## Ag1 Ba1 Nd1 Se1 Te2 in No. 63
r2SCAN+rVV10 shifted to the HSE06 gap results
RI at 589 nm (along a): 3.24
refractive index for 589 nm light polarised parallel to the b-axis: 3.20
RI at 589 nm (along c): 3.06

## C14H16N2OS in No. 4
r2SCAN+rVV10 shifted to the HSE06 gap results
refractive index for 589 nm light polarised parallel to the b-axis: 1.72
RI at 589 nm (along c): 1.84
index of refraction for 589 nm light polarized perpendicular to the bc-plane: 1.93